Simulation summary

monoclinic Rb6Te2O9 in C2/c; r²SCAN + SOC; valence spin splitting 0.00 meV; valence spin splitting coefficient α 0.00 eV Å; conduction spin splitting 0.00 meV; conduction spin splitting coefficient α 0.00 eV Å
rhombohedral Ag3TaSe3S in R3m; r²SCAN + SOC; valence spin splitting 0.00 meV; valence spin splitting coefficient α 0.13 eV Å; conduction spin splitting 15 meV; conduction spin splitting coefficient α 0.24 eV Å
trigonal ordered MgI0.5Br1.5 in P-3m1; r²SCAN + SOC; valence spin splitting 0.00 meV; valence spin splitting coefficient α 0.00 eV Å; conduction spin splitting 0.00 meV; conduction spin splitting coefficient α 0.00 eV Å
h-WO3 in P6/mmm; r²SCAN + SOC; valence spin splitting 0.00 meV; valence spin splitting coefficient α 0.00 eV Å; conduction split off energy 0.31 eV; conduction spin splitting 0.00 meV; conduction spin splitting coefficient α 0.00 eV Å
Ca3ZnO4 in Cmmm; r²SCAN + SOC; valence spin splitting 0.00 meV; valence spin splitting coefficient α 0.00 eV Å; conduction spin splitting 0.00 meV; conduction spin splitting coefficient α 0.00 eV Å
LiMoO2(PO4) in P21/c; r²SCAN + SOC; valence spin splitting 0.00 meV; valence spin splitting coefficient α 0.00 eV Å; conduction spin splitting 0.00 meV; conduction spin splitting coefficient α 0.00 eV Å
orthorhombic ordered Cs0.75Na0.25Pb in Cmcm; r²SCAN + SOC; valence spin splitting 0.00 meV; valence spin splitting coefficient α 0.00 eV Å; conduction spin splitting 0.00 meV; conduction spin splitting coefficient α 0.00 eV Å
Cs5SbS4Br2 in Amm2; r²SCAN + SOC; valence spin splitting 1 meV; conduction spin splitting 1 meV
monoclinic Cs2Sr3Cl8 in C2/m; r²SCAN + SOC; valence spin splitting 0.00 meV; valence spin splitting coefficient α 0.00 eV Å; conduction spin splitting 0.00 meV; conduction spin splitting coefficient α 0.00 eV Å
tetragonal HfSnO4 in I-4m2; r²SCAN + SOC; valence spin splitting 9 meV; conduction spin splitting 0.00 meV
BaCdS2 in Pnma; r²SCAN + SOC; valence spin splitting 0.00 meV; valence spin splitting coefficient α 0.00 eV Å; conduction spin splitting 0.00 meV; conduction spin splitting coefficient α 0.00 eV Å
rhombohedral PbBi6Te10 in R-3m; r²SCAN + SOC; valence spin splitting 0.00 meV; valence spin splitting coefficient α 0.00 eV Å; conduction spin splitting 0.00 meV; conduction spin splitting coefficient α 0.00 eV Å